Compound & System & Theory & Remark & Average bond length for the stretching mode [Å] \\
\hline
amorphous SiO₂ with a surface OH density of 4.1 nm⁻² & band of the antisymmetric C-H stretch of CH2 bonded to C and N (the lower in wavenumber of 2 such; one mode per cell) at the reacting site before the step O-H* + (O)2Hf(NEtMe)2* → (O)3Hf(NEtMe)* + HNEtMe (earlier: Hf(NEtMe)4 binds at O-H and loses NEtMe as HNEtMe, then the grafted group loses NEtMe as HNEtMe to another O-H), cell area 1.5 nm² & GGA-PBEsol & one small patch, and a learned potential made the glass & 1.113 \\